Computed values

- CH2 adsorbed on Ru(0001) precovered with 11.8 O per nm², 1.02 nm² cell: r²SCAN+rVV10//rev-vdW-DF2 (remark: the same calculation in rev-vdW-DF2 missed its lab check on clean surfaces) formation energy referenced to gas-phase CH4 and H2 1.27 eV, change in adsorbate binding energy from the clean surface (positive = weakened, negative = strengthened) 0.90 eV
- CH3CHCH/Ir(100): RPBE//rev-vdW-DF2 (remark: the same calculation in rev-vdW-DF2 missed its lab check; some starts fell apart, so it may be short-lived) formation energy referenced to gas-phase CH4 and H2 2.67 eV
- CH2CH2I on Rh(111) in the presence of preadsorbed Cp (1.9 × 10¹⁴ cm⁻²), 1.57 nm² cell: optB88-vdW//rev-vdW-DF2 (remark: the same calculation in rev-vdW-DF2 missed its lab check on clean surfaces; an adsorbed state may be short-lived) formation energy w.r.t. CH4(g) + HI(g) + H2(g) 0.65 eV
- substitutional Si on the C site near the SiO2/4H-SiC(11-20) interface, 3.8 Å into the 4H-SiC from interface 1, at a site bonded to 4 Si, Fermi level at the VBM of 4H-SiC, against Si and graphite: HISS (remark: one site in one model; not checked against measurements) formation energy of the defect with charge q = +2 4.04 eV, formation energy of the defect with charge q = +1 3.95 eV, formation energy of the defect with charge q = 0 4.40 eV
- C2 adsorbed on Al/Ru-terminated RuAl(110): optB88-vdW//rev-vdW-DF2 (remark: the same calculation in rev-vdW-DF2 missed its lab check) formation energy referenced to gas-phase CH4 and H2 3.24 eV
- Al-terminated NiAl(100) with an adsorbed C atom: RPBE//rev-vdW-DF2 (remark: the same calculation in rev-vdW-DF2 missed its lab check) formation energy referenced to gas-phase CH4 and H2 1.34 eV
- interstitial O near the interface of Si2N2O on Si(001), 4.4 Å into the amorphous Si2N2O from interface 1, bonded to 2 Si at charge 0, bonded to 3 Si at charge -2, Fermi level at the VBM of Si, against O2 molecules: HISS (remark: one site in one model; not checked against measurements) formation energy of the defect with charge q = -1 0.90 eV
- CHCH2NH2 adsorbed on the Co/Si-terminated CoSi2(110) surface: optB88-vdW//rev-vdW-DF2 (remark: the same calculation in rev-vdW-DF2 missed its lab check) formation energy w.r.t. CH4(g) + NH3(g) + H2(g) 0.98 eV
- Co on Si's site near the interface of pseudomorphic Si0.75Ge0.25 on Si(001), 2.1 Å into the Si0.75Ge0.25 from interface 1, at a site bonded to 4 Si, Fermi level at the VBM of Si0.75Ge0.25, against hcp Co and Si: r²SCAN (remark: one site in one model; not converged with the cell's size; not checked against measurements) formation energy of the defect with charge q = +1 1.93 eV